{"formula": "Cd2SSe", "sg": "P4/mmm", "xc": "WC", "remark": "doubtful", "density of states within about 0.4 eV of the Fermi energy [states/eV per atom]": 0.136}
{"formula": "NiPtGe", "sg": "Pmmn", "case": "copper replacing nickel (Cu(Ni)), 8.33% Cu substitution", "xc": "DFT (PBEsol)", "density of states within about 0.4 eV of the Fermi energy [states/eV per atom]": 0.453}
{"formula": "YCI", "case": "N substituting for C in a sheet, 12.5% N", "xc": "DFT (r2SCAN)", "density of states within about 0.4 eV of the Fermi energy [states/eV per atom]": 0.218}
{"formula": "CoNiSi4", "sg": "C2/m", "xc": "DFT (PBE)", "density of states within about 0.4 eV of the Fermi energy [states/eV per atom]": 0.183}